Calculated properties

## Pd2Pt (space group No. 164)
DFT-r2SCAN results
atomic volume: 15 Å³/atom

## LiEuPS4 (space group No. 142)
DFT-r2SCAN results
VBM offset between the two spin channels: 2.67 eV
absolute difference between majority- and minority-spin CBM energies: 0.07 eV